Relaxed structures from a DFT study of the reaction Zn(C2H5)2(g) → ZnC2H5* + C2H5* (dissociative adsorption) at two atoms of one trimer (bare As and bare As) on clean GaAs(111)B-2×2

They can include metastable forms and reference structures, such as a clean host or a free molecule. Learned potentials proposed many of the starting structures, and made any amorphous part.

A slab (As48C4Ga36H28Zn), relaxed in r2SCAN+rVV10 with the first 45 atoms held:
117
Lattice="13.834 0 0 6.917 11.9806 0 0 0 30" pbc="T T F"
H 3.171 0.087 6
H 5.406 1.204 6
H 12.173 2.704 6
H 10.088 4.08 6
H 12.323 5.197 6
H 5.256 6.697 6
H 17.005 8.073 6
H 5.406 9.191 6
H 12.173 10.691 6
As 4.611 0 6.51
As 11.528 3.994 6.51
As 4.611 7.987 6.51
H 11.528 0 7.4
H 1.153 1.997 7.4
H 8.07 1.997 7.4
H 4.611 3.994 7.4
H 8.07 5.99 7.4
H 14.987 5.99 7.4
H 11.528 7.987 7.4
H 8.07 9.984 7.4
H 14.987 9.984 7.4
Ga 4.611 0 8.97
Ga 11.528 0 8.97
Ga 1.153 1.997 8.97
Ga 8.07 1.997 8.97
Ga 4.611 3.994 8.97
Ga 11.528 3.994 8.97
Ga 8.07 5.99 8.97
Ga 14.987 5.99 8.97
Ga 4.611 7.987 8.97
Ga 11.528 7.987 8.97
Ga 8.07 9.984 8.97
Ga 14.987 9.984 8.97
As 0 0 9.785
As 6.917 0 9.785
As 3.458 1.997 9.785
As 10.375 1.997 9.785
As 6.917 3.994 9.785
As 13.834 3.994 9.785
As 3.459 5.99 9.785
As 10.376 5.99 9.785
As 6.917 7.987 9.785
As 13.834 7.987 9.785
As 10.376 9.984 9.785
As 17.293 9.984 9.785
Ga 13.785 0 12.198
Ga 3.501 2.018 12.226
Ga 10.416 1.977 12.224
Ga 6.864 3.993 12.199
Ga 3.5 5.97 12.225
Ga 10.417 6.012 12.225
Ga 13.783 7.99 12.199
Ga 10.417 9.963 12.225
Ga 17.334 10.005 12.224
Ga 6.894 0 12.27
Ga 13.815 3.995 12.269
Ga 6.897 7.985 12.269
As 2.3 0 12.839
As 9.215 3.994 12.834
As 16.134 7.988 12.837
As 9.228 0 13.074
As 5.772 2.005 13.135
As 12.689 1.989 13.123
As 2.314 3.994 13.079
As 5.77 5.981 13.131
As 12.689 6.001 13.125
As 9.23 7.987 13.08
As 5.772 9.991 13.125
As 12.687 9.975 13.132
Ga 2.307 0.001 15.197
Ga 9.22 3.993 15.191
Ga 16.141 7.99 15.195
Ga 12.595 1.835 15.602
Ga 5.675 2.151 15.62
Ga 2.486 3.994 15.581
Ga 5.671 5.835 15.615
Ga 12.597 6.151 15.606
Ga 9.404 7.989 15.583
Ga 12.59 9.828 15.617
Ga 19.51 10.138 15.605
Ga 16.322 11.978 15.573
As 1.195 1.926 16.183
As 8.119 2.067 16.187
As 11.451 3.994 16.166
As 8.111 5.918 16.183
As 15.033 6.063 16.181
As 18.361 7.989 16.191
As 15.03 9.914 16.183
As 8.112 10.056 16.183
As 11.442 11.979 16.198
As 4.6 3.993 16.768
As 11.519 7.983 16.767
As 18.438 11.978 16.751
As 1.579 1.246 18.505
As 8.527 2.754 18.505
As 10.669 4.024 18.482
As 8.51 5.246 18.504
As 15.425 6.745 18.501
As 17.574 7.995 18.51
As 15.424 9.232 18.503
As 8.489 10.742 18.506
As 10.646 11.979 18.514
H 12.265 1.266 19.53
H 17.098 11.813 19.791
H 18.56 10.887 20.086
C 11.847 1.046 20.52
C 17.959 11.725 20.46
H 10.697 5.758 21.007
Zn 10.81 2.574 21.116
H 12.71 0.924 21.186
H 17.576 11.436 21.442
H 8.812 4.103 21.46
C 9.787 4.003 21.95
C 10.491 5.363 22.005
H 11.45 5.302 22.524
H 9.89 6.113 22.527
H 9.562 3.662 22.969

A slab (As48C4Ga36H28Zn), relaxed in r2SCAN+rVV10 with the first 45 atoms held:
117
Lattice="13.834 0 0 6.917 11.9806 0 0 0 30" pbc="T T F"
H 3.171 0.087 6
H 5.406 1.204 6
H 12.173 2.704 6
H 10.088 4.08 6
H 12.323 5.197 6
H 5.256 6.697 6
H 17.005 8.073 6
H 5.406 9.191 6
H 12.173 10.691 6
As 4.611 0 6.51
As 11.528 3.994 6.51
As 4.611 7.987 6.51
H 11.528 0 7.4
H 1.153 1.997 7.4
H 8.07 1.997 7.4
H 4.611 3.994 7.4
H 8.07 5.99 7.4
H 14.987 5.99 7.4
H 11.528 7.987 7.4
H 8.07 9.984 7.4
H 14.987 9.984 7.4
Ga 4.611 0 8.97
Ga 11.528 0 8.97
Ga 1.153 1.997 8.97
Ga 8.07 1.997 8.97
Ga 4.611 3.994 8.97
Ga 11.528 3.994 8.97
Ga 8.07 5.99 8.97
Ga 14.987 5.99 8.97
Ga 4.611 7.987 8.97
Ga 11.528 7.987 8.97
Ga 8.07 9.984 8.97
Ga 14.987 9.984 8.97
As 0 0 9.785
As 6.917 0 9.785
As 3.458 1.997 9.785
As 10.375 1.997 9.785
As 6.917 3.994 9.785
As 13.834 3.994 9.785
As 3.459 5.99 9.785
As 10.376 5.99 9.785
As 6.917 7.987 9.785
As 13.834 7.987 9.785
As 10.376 9.984 9.785
As 17.293 9.984 9.785
Ga 13.783 -0.001 12.198
Ga 3.499 2.018 12.224
Ga 10.416 1.977 12.224
Ga 6.864 3.995 12.2
Ga 3.501 5.97 12.226
Ga 10.418 6.013 12.225
Ga 13.783 7.987 12.2
Ga 10.417 9.963 12.225
Ga 17.335 10.004 12.224
Ga 6.894 -0.001 12.269
Ga 13.815 3.996 12.269
Ga 6.898 7.986 12.27
As 2.3 -0.001 12.837
As 9.215 3.995 12.835
As 16.134 7.987 12.839
As 9.228 -0.001 13.072
As 5.769 2.005 13.128
As 12.689 1.989 13.121
As 2.314 3.994 13.078
As 5.772 5.982 13.134
As 12.688 5.999 13.132
As 9.23 7.987 13.08
As 5.772 9.99 13.125
As 12.687 9.974 13.132
Ga 2.305 0 15.195
Ga 9.222 3.997 15.192
Ga 16.141 7.988 15.197
Ga 12.593 1.838 15.599
Ga 5.669 2.151 15.611
Ga 2.486 3.995 15.58
Ga 5.674 5.836 15.62
Ga 12.592 6.146 15.616
Ga 9.403 7.989 15.584
Ga 12.59 9.827 15.616
Ga 19.51 10.137 15.606
Ga 16.323 11.975 15.568
As 1.195 1.927 16.178
As 8.112 2.062 16.165
As 11.445 3.987 16.183
As 8.116 5.919 16.192
As 15.032 6.062 16.184
As 18.361 7.99 16.195
As 15.029 9.913 16.182
As 8.111 10.057 16.184
As 11.441 11.979 16.194
As 11.521 0 16.746
As 4.6 3.991 16.767
As 11.518 7.985 16.768
As 3.73 0.002 18.511
As 1.58 1.248 18.5
As 8.492 2.752 18.485
As 10.665 3.974 18.502
As 8.519 5.235 18.513
As 15.427 6.746 18.504
As 17.573 8.001 18.513
As 15.419 9.235 18.505
As 8.492 10.745 18.505
H 16.915 11.915 19.446
H 12.411 0.617 19.87
H 19.093 10.872 20.093
C 10.375 0.084 20.466
C 18.809 11.856 20.485
Zn 9.792 1.832 21.072
H 16.799 11.301 21.08
H 9.871 4.327 21.488
H 19.219 11.931 21.496
H 8.235 3.734 21.641
C 9.273 3.51 21.91
C 9.427 3.491 23.436
H 10.46 3.299 23.737
H 8.811 2.716 23.896
H 9.134 4.444 23.888
